Computed values

Formula	Case	Method	Remark	Result
a bilayer of MoSiGeN4 (N-Ge-N-Mo-N-Si-N from the bottom) on MoSiGeN4 (N-Si-N-Mo-N-Ge-N from the bottom) with its upper layer shifted 5/12 of the cell's long diagonal from AbBcBbA AcCbCcA stacking	sites lettered from the bottom, anions in capitals, AbBcBbA BaAcAaB is at 1/3	r²SCAN+rVV10	not checked against measurements	E − E(AbBcBbA BaAcAaB) 14.44 meV per unit cell; interlayer separation measured between the facing planes of atoms 2.851 Å
bilayer of MoSiGeN4 (N-Si-N-Mo-N-Ge-N from the bottom) on MoSi2N4 with its upper layer shifted 5/12 of the cell's long diagonal from AbBcBbA AcCbCcA stacking	sites lettered from the bottom, anions in capitals, strained to a common lattice, AbBcBbA BaAcAaB is at 1/3	r²SCAN+rVV10	not checked against measurements	E − E(AbBcBbA BaAcAaB) 15.41 meV per unit cell; interlayer separation measured between the facing planes of atoms 2.963 Å; dipole potential step (upper vacuum relative to lower vacuum) -580.2 mV